We ran DFT-r2SCAN on C on O's site next to S on O's site in monoclinic HfO2 (P21/c) (remark: a level of C_O–S_O may be missing) and found that its metastable trap level E<sub>t</sub> − E<sub>v</sub> (+3/+2) is 1.42 eV, its metastable trap level E<sub>t</sub> − E<sub>v</sub> (0/−1) is 3.39 eV and its metastable trap level E<sub>t</sub> − E<sub>v</sub> (−1/−2) is 2.65 eV.